Computed values

[DFT (r2SCAN)] rhombohedral KZn2(BO3)Cl2 (R32): incompressibility = 34 GPa
[DFT (r2SCAN)] Sr2LaSbO6 (P21/c): incompressibility = 130 GPa
[DFT (r2SCAN)] rhombohedral Ti4GeSe8 (R-3m): incompressibility = 42 GPa
[r²SCAN+rVV10] Sb3Te2S (P-3m1): incompressibility = 31 GPa